triclinic C$_{32}$H$_{16}$GeI$_{2}$N$_{8}$ [P-1, No. 2] by r2SCAN+rVV10 => energy separation ΔE to the next valence band 0.43 eV